Compound  System  Theory  CN_eff(Mg)  Average bond distance of Mg to its bonded neighbors [Å]  CN_eff(Zr)  Average bond distance of Zr to its bonded neighbors [Å]  CN_eff(O)  Average bond distance of O to its bonded neighbors [Å]
polar Pca2₁ ZrO2 containing Mg on 3.12% of cation sites together with compensating O-site vacancies on 1.56% of O sites  (111) film, -1% epitaxial strain, one Zr31MgO63 SQS supercell  r2SCAN+rVV10  5.5  2.097  6.7  2.137  3.4  2.135